DFT results

CMo₂PrSi₂ (#123)
functional: PBEsol
resistivity at 300 K of a square wire 8 nm wide: 53.7 μΩ cm

WC-type vanadium nitride (#187)
functional: PBEsol
resistivity at 300 K of a square wire 8 nm wide: 68.7 μΩ cm

C16 Zr2Ni (I4/mcm)
functional: PBEsol
resistivity at 300 K of a square wire 8 nm wide: 79.4 μΩ cm

V₃W₅ (#123)
functional: PBEsol
resistivity at 300 K of a square wire 8 nm wide: 14.8 μΩ cm

MoV₆ (#148)
functional: PBEsol
resistivity at 300 K of a square wire 8 nm wide: 32.4 μΩ cm

ZnIn5S8 (F-43m)
functional: PBEsol
resistivity at 300 K of a square wire 8 nm wide: 96.7 μΩ cm

InLa₂Pd₂ (#127)
functional: PBEsol
resistivity at 300 K of a square wire 8 nm wide: 63.2 μΩ cm

LaRh3B2 (P6/mmm)
functional: PBEsol
resistivity at 300 K of a square wire 8 nm wide: 16.7 μΩ cm

AuTc₅Zr₆ (#164)
functional: PBEsol
resistivity at 300 K of a square wire 8 nm wide: 35.7 μΩ cm

Sc3Se4 (Cmmm)
functional: PBEsol
resistivity at 300 K of a square wire 8 nm wide: 42.6 μΩ cm

ZrNb3C4 (R-3m)
functional: PBEsol
resistivity at 300 K of a square wire 8 nm wide: 39.7 μΩ cm

NiZnZr₄ (#97)
functional: PBEsol
resistivity at 300 K of a square wire 8 nm wide: 96.7 μΩ cm